First-principles data

monoclinic In$_{2}$SiSe$_{5}$ (#7) was studied in r2SCAN+rVV10, where its formation energy equals -0.59 eV/atom.

Within r²SCAN, tetragonal Be$_{2}$BaP$_{2}$ (#139) is found to have a formation energy of -0.86 eV/atom.

Ga2SnVO4 (P1) was studied in r2SCAN+U+rVV10, where its formation energy equals -1.87 eV/atom.

monoclinic V$_{2}$CrFeLiCsO$_{9}$ (#11) was studied in r²SCAN, where its formation energy equals -2.36 eV/atom.

Within r2SCAN+rVV10, Sn2SbO6 (P-1) is found to have a formation energy of -1.81 eV/atom.

orthorhombic BiSnMn$_{2}$ (#62) was studied in r²SCAN, where its formation energy equals -0.01 eV/atom.

Within r²SCAN, Ti2VCoZnSi (P-4m2) is found to have a formation energy of -0.41 eV/atom.

Sc3NbFe6Al2 (Cm) was studied in GGA-PBEsol, where its formation energy equals -0.29 eV/atom.

Within r²SCAN, LaVAl2 (R-3m) is found to have a formation energy of -0.24 eV/atom.

SrBeGe (P63/mmc) was studied in r²SCAN, where its formation energy equals -0.45 eV/atom.

trigonal GaInS (#164) was studied in r2SCAN+rVV10, where its formation energy equals -0.45 eV/atom.

trigonal BeMn$_{6}$Nb$_{6}$Si$_{3}$As$_{2}$ (#150) was studied in r²SCAN, where its formation energy equals -0.52 eV/atom.